Calculated properties

trigonal Ni4Ir3RuGe4 in P3m1, trigonal, on the lattice of RuCo3Ni4Ge4 | PBEsol | density of states within about 0.4 eV of the Fermi level: 0.624 states/eV per atom
monoclinic SnNa2SeTe in P21/m, monoclinic | PET-OMat-S (machine-learned potential) | lowest optical phonon at the zone centre (negative if imaginary): 38.73 cm⁻¹